Simulation summary

When Cr5B3 (I4/mcm) is calculated with r²SCAN-L, the calculated electronic band gap is 0.00 eV. In experiments on it, the band gap is 0 eV (metallic, no gap).

When As2O3 (R3m) is calculated with rVV10 (remark: doubtful: it relaxed to a cell whose proportions differ from the given one's by over 8%), the CBM effective mass is 0.44 m_0.

We ran EAM (force field) on Co8Pt (I4/mmm) (remark: without LO-TO splitting) and found that its maximum zone-center phonon frequency (no LO-TO splitting) is 274 1/cm.

When WCl6 (R-3) is calculated with mTASK (remark: doubtful), the CBM effective mass is 1.85 m_0.

When AgTeS2 (Pmn21) (+2% biaxial strain in the (010) plane) is calculated with DFT-r2SCAN, the longest Te bond length in the first coordination shell is 2.378 Å and the (010) out-of-plane strain is -1.013 %.

When Ni2F5 (C2/c) is calculated with DFT-r2SCAN, the DOS near E_F (about ±0.4 eV) is 0.389 states/eV per atom, the spin polarisation of the electronic states near the Fermi level is 44.77 % and the maximum spin magnetic moment on a single atom is 1.381 Bohr magnetons.

We ran AM05 on Co3Pt (I4/mmm) (-3% uniaxial strain along [001]) and found that its DOS near E_F (about ±0.2 eV) is 1.068 states/eV per atom, its spin polarisation of the electronic states near the Fermi level is -72.31 % and its maximum spin magnetic moment on a single atom is 1.832 Bohr magnetons.

We ran DFT-r2SCAN on PtPd15 (P-6m2) (on the lattice of PtAu15) and found that its mean nearest-neighbour distance is 2.861 Å and its average Pd-site bond length (12 nearest neighbors) is 2.911 Å.

When Hf2TiCrN4 (P2/m) is calculated with MACE-MPA-0 (machine-learned potential), the volume per atom is 10.4 Å³ per atom.

We ran DFT-r2SCAN on ScPd6In2 (P-62m) and found that its elastic constant C33 is 156.8 GPa, its elastic constant C44 is 30.31 GPa, its isotropic Poisson ratio (VRH) is 0.378, its longitudinal wave velocity of the polycrystalline aggregate is 4.274 km s⁻¹, its transverse acoustic velocity v_T in polycrystalline form is 1.893 km s⁻¹ and its θ_D from the mean sound velocity is 249.2 K.

When Fe2P2N3Br3 (P1) is calculated with GW (G0W0 from r²SCAN) (remark: doubtful), the calculated electronic band gap is 0.64 eV.

When HgZn4S2Te3 (R3m) (-0.5% biaxial strain in the (0001) plane) is calculated with DFT-r2SCAN, the (0001) out-of-plane strain is 0.309 %.

When ScPd6Sb (P4/mmm) (-1.2% biaxial strain in the (100) plane) is calculated with SevenNet-l3i5 (machine-learned potential), the volume per atom is 16.3 Å³ per atom.

When Cu2TiSeTe2 (Cmc21) is calculated with DFT-PBEsol, the ΔE_f is -0.33 eV per atom.

We ran MGGAC on MoN (Pnma) (-1.6% uniaxial strain along [001]) and found that its DOS near E_F (about ±0.2 eV) is 0.368 states/eV per atom.

We ran N12 on UAu2B2C (I4/mmm) and found that its ΔE_f is -0.02 eV per atom.

We ran DFT-PBEsol on SmAuGe (Cmc21) and found that its unit cell dimension a is 4.436 Å, its cell parameter along the b axis is 7.688 Å, its lattice constant c is 7.697 Å, its calculated density is 10.63 g/cm³ and its mean nearest-neighbour distance is 2.752 Å.

When HfTiRu3 (P4mm) is calculated with PET-OMat-S (machine-learned potential), the ΔE_f is -0.18 eV per atom.

When Ca2TaN3 (C2/m) is calculated with DFT-r2SCAN, the calculated electronic band gap is 1.24 eV.

We ran PBE0 on InAlN2 (Pca21) (on the lattice of GaAlN2) and found that its calculated minimum vertical band gap is 4.235 eV. In experiments on Al0.5In0.5N (alloy, wurtzite, P63mc), the optical gap is 2.56 eV (film, sputtered on sapphire, degenerate n-type 10^20-10^21 cm-3, Burstein-Moss shifted).

We ran DFT-PBEsol on Cs4Ca2Cl4IBr3 (Amm2) (-1% uniaxial strain along [010]) and found that its volume per atom is 37.0 Å³ per atom.

When Pb3Ti2SnO9 (Cm) is calculated with DFT-r2SCAN, the volume per atom is 13.0 Å³ per atom.

We ran MACE-MPA-0 (machine-learned potential) on MoWB (P4/mbm) and found that its bulk modulus is 326 GPa.

We ran PBE0 on NaBiSn2O6 (Cmm2) and found that its calculated electronic band gap is 3.72 eV.